First-principles data

DFT (PBEsol) gives the band of the bend of CH bonded to two C and Hf (the 4th highest in wavenumber of 5 such; 2 modes per cell) at the reacting site after the step O-Hf(C5H5)(NMe2)(OH)* + H2O → O-Hf(C5H5)(OH)2* + HNMe2 (earlier: HfCp(NMe2)3 binds at O-H and loses NMe2 as HNMe2, then H2O replaces the grafted group's NMe2 with OH, releasing HNMe2) on α-cristobalite SiO2(101) with 4.9 single silanols per nm² (1.6 nm² cell) (remark: not checked against measurements; the product may have lower forms) an infrared intensity I⊥ (per cell, field perpendicular to the surface plane) of 0.2 km/mol.
r2SCAN+rVV10 predicts that the band of the C-C stretch of CH3 bonded to C (mixed with the wag of CH2 bonded to C and Si; one mode per cell) at the reacting site after the step N-H* + Si(nPr)(OMe)3 → N-Si(nPr)(OMe)2* + MeOH on β-Si₃N₄(0001) with 6.0 NH₂/nm² and 6.0 NH/nm² (lateral cell size 1.5 nm²) (remark: not checked against measurements; the product may have lower forms) has an infrared intensity I⊥ (per cell, field perpendicular to the surface plane) of 0.1 km/mol.